Simulation summary

compound; symmetry; case; theory; remark; result
GaAs; F-43m; ordered alloy with N on 1 of 8 As sites, neutral Ga8As7N cell of symmetry F-43m, in tension along [111], other stresses relaxed; RPBE; the structure may change to another form before the highest stress; "true tensile stress (at 19.1% tensile strain) 7.20 GPa; true tensile stress (at 20.3% tensile strain) 6.98 GPa"
near-interface oxygen vacancy in the Al2O3/Ga-terminated GaAs(001) stack; -; 5.9 Å into the amorphous Al2O3 from interface 2, the lower cation-terminated (001) face of GaAs against Al2O3, at a site bonded to 3 Al; HSE06; one site in one model; "net spin moment (charge state +2) 0.00 μB; shortest distance across the vacancy, Al-Al (charge state +2) 2.93 Å"
Re_6 on clean W-terminated WC(0001); -; no chemical reaction with the support; r²SCAN+rVV10; this method missed its lab check; energy of the heaped or upright form less the flat-lying form 1.47 eV
H_i close to the Ge(001)–HfO2 boundary; -; 2.3 Å into the Ge from interface 2, the lower (001) face of Ge against HfO2, bonded to 2 Ge at charge +1, bonded to 1 Ge at charge -1, Fermi level at the VBM of Ge, against H2 molecules; HISS; "one site in one model; its depth differs with its charge; not checked against measurements"; formation energy (charge -1) 0.80 eV
non-crystalline Zr2Al2O7; -; reaction Zr-O + HBr → Zr-Br + H-O of one molecule with one Zr-O bond, at one 2.15 Å bond picked for a low transition state, with the attacked Zr bonded to 7 O, and the leaving O to 2 Al and 1 Zr at angles of 103° and 129° to the bond, before the molecule comes; r²SCAN+rVV10; a learned potential made the glass; "Bader charge of the attacked Zr 2.66 e; Bader charge of the leaving O -1.58 e"
gaseous MoCl(NCMe); -; name: (acetonitrile)chloromolybdenum; G0W0@ωB97X-D3(BJ)//ωB97X-D3(BJ); "not checked against measurements; a ground state's spin is unsure"; "binding energy of occupied level 13 (counted from the highest, with levels of like energy grouped) 26.1 eV; binding energy of occupied level 14 (counted from the highest, with levels of like energy grouped) 30.1 eV"
short-circuited Pd(111)/ZrO2(111)/Pd(111) capacitor with the film in the ferroelectric Pca2_1 phase; -; 6 cation monolayers, single-domain state, abrupt contacts to face-centred cubic Pd strained onto the film, P defined relative to centrosymmetric cubic fluorite; r²SCAN+rVV10; "this method missed its lab check; includes any change in the interface's bonding"; "change in the electron barrier on polarization switching (pointing away from the electrode minus toward it) 0.15 eV; effective screening length 0.023 Å"
WOCl4(ads) → WCl4(ads) + O(ads) on tetragonal WSi2(112) (Si termination, O precoverage 12.1 nm⁻²); -; simulation cell of 1.24 nm² in the surface plane; harmonic transition-state theory on RPBE//rev-vdW-DF2; "the barrier may be far too high, as the path may not begin at the reactant's lowest pose; the surface itself rearranges; the layer rearranges into a higher form than its reference, and a lower one may exist; may include a further rebuilding of the surface; may be too fast, as any rise to the separated fragments isn't counted"; log10 of the reaction probability per collision from the gas (300 °C, if the layer doesn't block it) -33.9
a-Al2O3/a-SiO2 interface with a nearby oxygen vacancy; -; a-Al2O3 side of interface 2, d = 0.5 Å; TASK; "one site in one model; shallow levels aren't counted; includes a wider rearrangement of the stack; a lower structure may be missing"; stable charge with the Fermi level at the VBM of amorphous Al2O3 2 e
amorphous indium-zinc oxide (1:5 In:Zn); -; "O atom (neighbours Zn at 2.07 Å (which has 3 O), Zn at 2.11 Å (5 O), Zn at 2.11 Å (4 O), Zn at 2.14 Å (4 O), In at 2.24 Å (6 O); 2.58 Å from the defect) at an O vacancy (charge 0; the missing O was bonded to 4 Zn; nearest metals Zn at 1.7 Å, Zn at 1.7 Å, Zn at 1.8 Å, Zn at 2.4 Å and Zn at 3.2 Å), 1 eV line broadening, absolute energy scale set by the measured peak of ZnO"; r²SCAN with a full core hole; "not checked against measurements; a learned potential made the glass"; "peak cross-section of the O K-edge absorption (1st of 2 peaks) 1.14 Mb; peak cross-section of the O K-edge absorption (2nd of 2 peaks) 0.85 Mb"
homogeneous gas-phase protolytic reaction between HfF4 and HBr producing HfBrF3 and HF; -; -; transition-state theory with Eckart tunneling on r²SCAN-D4//ωB97X-D3(BJ); the same calculation in ωB97M-V missed its lab check on rates; "log10 of the rate constant in cm³ molecule⁻¹ s⁻¹ (100 °C, high-pressure limit) -13.3; log10 of the rate constant in cm³ molecule⁻¹ s⁻¹ (200 °C, high-pressure limit) -13.1; log10 of the rate constant in cm³ molecule⁻¹ s⁻¹ (300 °C, high-pressure limit) -13.0; log10 of the rate constant in cm³ molecule⁻¹ s⁻¹ (400 °C, high-pressure limit) -12.9"
the reaction Hdmap* → dmap* + H* on Al/Cu-terminated η2-CuAl(001) (axes b < c < a); -; Hdmap: 1-dimethylamino-2-propanol, dmap: 1-dimethylamino-2-propoxide; rev-vdW-DF2; -; "O-H distance in the transition state (breaking bond) 1.26 Å; magnitude of the transition state's imaginary frequency (rigid slab) 1339 cm-1; net Bader charge on the adsorbate in the transition state -0.86 e; zero-point correction to the forward barrier -0.17 eV"
OH/H-terminated Si(100)-(2×1) (one of each per dimer, all OH on the same side of the dimer row); -; "band of the symmetric Mo-O stretch of O bonded to Mo and Si (mixed with the Si-O stretch of O bonded to Mo and Si; one mode per cell) at the reacting site after the step O-H* + O-MoO2Cl* → (O)2MoO2* + HCl (earlier: MoO2Cl2 binds at O-H and loses Cl as HCl), lateral cell size 1.2 nm²"; r²SCAN+rVV10; the product may have lower forms; "harmonic wavenumber 600 cm-1; harmonic wavenumber with D in place of H 600 cm-1"
amorphous indium-gallium oxide (3:1 In:Ga); -; In atom (bonded to 5 O at 2.05 to 2.24 Å), non-defective cell, melt-quench realization 7; r2SCAN; "such values missed their lab check, which had only other elements; a learned potential made the glass"; "quadrupole coupling C_Q of ¹¹⁵In -267 MHz; field-gradient asymmetry η 0.58"
bond cleavage in CH3CH2OH* to yield CH2CH2OH* and H* on Ir(111) with an acetylacetonate adlayer of 3.1 ligands nm⁻²; -; 1.61 nm² cell, acac: acetylacetonate; r²SCAN+rVV10//rev-vdW-DF2; "the same calculation in rev-vdW-DF2 missed its lab check on clean surfaces' barriers; the layer has a lower arrangement that the search missed; the layer rearranges into a higher form than its reference, and a lower one may exist; the search may have missed a lower arrangement of the layer"; "activation barrier from the adsorbed reactant 1.10 eV; energy of the transition state relative to the gas-phase reactant 0.37 eV"
R-type (parallel) bilayer GaS sliding from the AbbA BccB state to the AbbA CaaC state; -; under -4% biaxial strain, stacking listed bottom to top, anions in uppercase; r²SCAN+rVV10; not checked against measurements; "energy of a shear domain wall (Frenkel-Kontorova model) 0.716 eV/nm; energy of a tensile domain wall (Frenkel-Kontorova model) 1.194 eV/nm; width of a tensile domain wall (Frenkel-Kontorova model) 8.68 nm"
the gas-phase protolysis TiCl3I + HI → TiCl2I2 + HCl; -; -; PW6B95-D3(BJ)//ωB97X-D3(BJ); the same calculation in ωB97M-V missed its lab check on transition metals' reaction enthalpies; reaction enthalpy at 298 K 7.3 kJ/mol
gaseous TeOBr2; -; name: dibromooxotellurium; G0W0@ωB97X-D3(BJ)//ωB97X-D3(BJ); not checked against measurements; "binding energy of occupied level 8 (counted from the highest, with levels of like energy grouped) 13.9 eV; binding energy of occupied level 9 (counted from the highest, with levels of like energy grouped) 14.2 eV; binding energy of occupied level 10 (counted from the highest, with levels of like energy grouped) 19.8 eV; binding energy of occupied level 11 (counted from the highest, with levels of like energy grouped) 24.5 eV; binding energy of occupied level 12 (counted from the highest, with levels of like energy grouped) 25.2 eV; binding energy of occupied level 13 (counted from the highest, with levels of like energy grouped) 29.2 eV"
N vacancy with added H near the interface of Si3N4 on the polar faces of Al0.25Ga0.75N; -; 1.4 Å inside the a-Si3N4 layer, measured from interface 2 with the N-face (000-1) of Al0.25Ga0.75N; HISS; "one site in one model; one charge is only metastable; the passivant doesn't stay bonded at the defect; its depth differs with its charge; the same calculation in HSE06 missed its lab check"; transition level above valence band of Al0.25Ga0.75N (+2/+1) 5.72 eV
amorphous gallium-zinc oxide (5:1 Ga:Zn); -; O atom (bonded to 3 Ga at 1.81 to 2.10 Å), non-defective cell, melt-quench realization 3; HSE06 on r²SCAN geometries; "such values missed their lab check; a learned potential made the glass"; quadrupole coupling C_Q of ¹⁷O 5.28 MHz
chlorine-covered germanium (001) 2×1 surface; -; neutral Pb atom on Ge's site, 1.28 nm² slab cell; HSE06-D3(BJ)//r²SCAN+rVV10; r2SCAN+rVV10 missed its lab check; "segregation energy from the ninth atomic layer to the top atomic layer (negative if favourable) -0.10 eV; segregation energy from the ninth atomic layer to the second atomic layer (negative if favourable) -0.11 eV; segregation energy from the ninth atomic layer to the third atomic layer (between the dimer rows) (negative if favourable) -0.21 eV; segregation energy from the ninth atomic layer to the third atomic layer (under a dimer row) (negative if favourable) 0.07 eV; segregation energy from the ninth atomic layer to the fourth atomic layer (between the dimer rows) (negative if favourable) -0.16 eV; segregation energy from the ninth atomic layer to the fourth atomic layer (under a dimer row) (negative if favourable) 0.13 eV"
H diffusion along the Σ5(310)[001] STGB in fcc Cu; -; -; RPBE; the same calculation in r2SCAN missed its lab check; segregation energy from its most stable site in bulk Cu (negative if bound) -0.19 eV
alpha-quartz SiO2; P3_221; Ge–Sn complex (Ge_Si–Sn_Si), charge -1, spin 1/2, about C1 symmetry, nucleus: Si with 4 O at 1.58 to 1.63 Å, 3.34 Å from the atom with the most spin; r²SCAN on HSE06 geometries; "a lower, rearranged state exists; the isotropic part lacks core polarization"; "isotropic ²⁹Si hyperfine coupling a -13.6 MHz; axial ²⁹Si hyperfine coupling b (A∥ = a + 2b) -0.76 MHz"
single Ge vacancy in the near-interface region of GeO2 on (001)-oriented Ge; -; in Ge, 8.4 Å from interface 2, site coordinated by 4 Ge, EF at the Ge VBM, chemical potential referenced to Ge; r2SCAN; "one site in one model; not checked against measurements"; "formation energy (charge 0) 2.90 eV; formation energy (charge -4) 3.96 eV"